DFT results

PET-MAD-S 1.6 (machine-learned potential) predicts that trigonal As2CaMg2 [P-3m1] has a direction-averaged lattice contribution to the thermal conductivity at room temperature of 6.793 W/(m·K), a κph(300 K) perpendicular to the c axis of 7.450 W/(m·K), a phonon thermal conductivity along the c-axis at room temperature of 5.480 W/(m·K) and a κl,avg (300 K, no isotope scattering) of 6.889 W/(m·K).

MACE-MPA-0 (machine-learned potential) predicts that NaZn2GaO4 [I-42m] has a bulk modulus B of 102 GPa.

PET-OMat-S (machine-learned potential) gives tetragonal Al2BP3 [I-4m2] ([001]–[110] shear strain: +4.5%) a direction-averaged lattice contribution to the thermal conductivity at room temperature of 39.60 W/(m·K), a κph(300 K) perpendicular to the c axis of 43.48 W/(m·K) and a κl,avg (300 K, no isotope scattering) of 39.89 W/(m·K).

DFT (PBEsol) gives Sr3Al2O6 [I4/mmm] (remark: without LO-TO splitting) an ω_max(Γ) of 720 cm^-1.

r2SCAN meta-GGA predicts that orthorhombic AgI2Li4N [Immm] (remark: doubtful) has a hole effective mass mh* harmonically averaged over directions of 1.161 mₑ.

HSEsol predicts that orthorhombic N3Ti4 [Cmmm] (-1.5% strain applied along the [010] axis) has a calculated band-gap energy of 0.00 eV.

SCAN+rVV10 gives orthorhombic Ba4O8SnZr [Cmmm] an average electron effective mass of 0.54 mₑ.

LAK predicts that RbAgTe [P63/mmc] has an E_form of -0.79 eV atom⁻¹.